{"compound": "monoclinic Li₅CrMn₃Sb₄", "space_group": "Cm, monoclinic", "method": "r2SCAN", "density [g/cm³]": 4.53, "cohesive energy [eV/atom]": 2.87}
{"compound": "KAgO2", "space_group": "Cmcm", "method": "r²SCAN+rVV10", "density [g/cm³]": 4.16, "energy above competing phases [meV/atom]": 27, "cohesive energy [eV/atom]": 3.24}